First-principles data

1. the reaction SiCl2F2* → SiCl2F* + F* on Ni/Si-terminated NiSi(010) (axes b < a < c): harmonic transition-state theory on RPBE//rev-vdW-DF2 (remark: the path may rise further; only an estimate, as no saddle converged) log10 of the reverse rate coefficient in s⁻¹ per surface site at 300 °C, for unit coverages of the reacting species -1.5, log10 of the reaction probability per gas-surface collision at 300 °C -15.4
2. reaction Co(tmeda)(C2H5)Cl* → Co(tmeda)(C2H4)Cl* + H* on Co(0001), tmeda: tetramethylethylenediamine: harmonic transition-state theory on optB88-vdW//rev-vdW-DF2 (remark: the same calculation in rev-vdW-DF2 missed its lab check on barriers; a bond is so stretched that an adsorbate may be little more than its pieces; the barrier may be far too high, as the path may not begin at the reactant's lowest pose; further bonds break past the saddle) log10 of the reverse rate coefficient in s⁻¹ per surface site at 300 °C, for unit coverages of the reacting species -5.2
3. the reaction Ru(PF3)3* → Ru(PF3)2* + PF3* on Ru(0001): harmonic transition-state theory on RPBE//rev-vdW-DF2 (remark: a ligand is bound by another atom than usual; an earlier saddle may be higher) log10 of the reverse rate coefficient in s⁻¹ per surface site at 300 °C, for unit coverages of the reacting species 7.6
4. cleavage of SiH2Cl2* into SiHCl2* and H* on CsCl-structured RuSi(110) with Ru/Si termination and 14.4 preadsorbed Si per nm², 0.97 nm² cell: harmonic transition-state theory on rev-vdW-DF2 (remark: this method missed its lab check on clean surfaces' barriers; the surface itself rearranges) log10 of the reverse rate coefficient in s⁻¹ per surface site at 300 °C, for unit coverages of the reacting species 3.0
5. elementary step SiH3CH3* → CH3* + SiH3* on the Si-terminated tetragonal WSi2(112) slab bearing 14.5 additional Si adatoms per nm², 1.24 nm² cell: harmonic transition-state theory on optB88-vdW//rev-vdW-DF2 (remark: the same calculation in rev-vdW-DF2 missed its lab check on clean surfaces' barriers; the surface itself rearranges; an adsorbed state may be short-lived; the layer rearranges into a lower form than its reference; the search may have missed a lower arrangement of the layer) log10 of the reverse rate coefficient in s⁻¹ per surface site at 300 °C, for unit coverages of the reacting species -20.9
6. reaction Al(C2H5)2(Cp)* → Al(C2H5)2* + (Cp)* on Al/Cu-terminated η2-CuAl(001) (axes b < c < a): harmonic transition-state theory on r²SCAN+rVV10//rev-vdW-DF2 (remark: the same calculation in rev-vdW-DF2 missed its lab check on barriers) log10 of the reverse rate coefficient in s⁻¹ per surface site at 300 °C, for unit coverages of the reacting species 6.9, log10 of the reaction probability per gas-surface collision at 300 °C 0.0
7. reaction Si3H8* → SiH3SiH2* + SiH3* on Si-terminated IrSi(011) (axes b < a < c) precovered with 4.4 PF3 per nm², 1.57 nm² cell: harmonic transition-state theory on RPBE//rev-vdW-DF2 (remark: the surface itself rearranges; a bond is so stretched that an adsorbate may be little more than its pieces; an adsorbed state may be short-lived; further bonds break past the saddle) log10 of the reverse rate coefficient in s⁻¹ per surface site at 300 °C, for unit coverages of the reacting species -0.8
8. the reaction cyclo[CH(SiI3)CHCHCHCH]* → (Cp)* + SiI3* on Si-terminated hexagonal MoSi2(10-11): harmonic transition-state theory on optB88-vdW//rev-vdW-DF2 (remark: the same calculation in rev-vdW-DF2 missed its lab check on barriers; the surface itself rearranges; an adsorbate has partly split) log10 of the reverse rate coefficient in s⁻¹ per surface site at 300 °C, for unit coverages of the reacting species 0.5
9. SiI3(a) → SiI2(a) + I(a) on CoSi2(110)-Co/Si: harmonic transition-state theory on rev-vdW-DF2 (remark: this method missed its lab check on barriers; an adsorbate has partly split; no saddle, as the path falls straight to the products) log10 of the reverse rate coefficient in s⁻¹ per surface site at 300 °C, for unit coverages of the reacting species 8.3
10. reaction Cu(hfac)* → Cu* + hfac* on Al/Cu-terminated θ-CuAl2(101), hfac: hexafluoroacetylacetonate: harmonic transition-state theory on RPBE//rev-vdW-DF2 (remark: the surface itself rearranges; the saddle has no imaginary mode on a rigid slab; the barrier may be far too high, as the path may not begin at the reactant's lowest pose) log10 of the reverse rate coefficient in s⁻¹ per surface site at 300 °C, for unit coverages of the reacting species 13.1
11. reaction Al(C2H5)2(EtCp)* → Al(C2H5)2* + (EtCp)* on Al-terminated Ni2Al3(10-11): harmonic transition-state theory on optB88-vdW//rev-vdW-DF2 (remark: the same calculation in rev-vdW-DF2 missed its lab check on barriers) log10 of the reverse rate coefficient in s⁻¹ per surface site at 300 °C, for unit coverages of the reacting species 8.9, log10 of the reaction probability per gas-surface collision at 300 °C 0.0
12. reaction Ni(cyclo[C(CHCH3)CHCHCHCH])(EtCp)* → Ni(EtCp)* + cyclo[C(CHCH3)CHCHCHCH]* on Al-terminated NiAl(100): harmonic transition-state theory on optB88-vdW//rev-vdW-DF2 (remark: the same calculation in rev-vdW-DF2 missed its lab check on barriers) log10 of the reverse rate coefficient in s⁻¹ per surface site at 300 °C, for unit coverages of the reacting species 0.5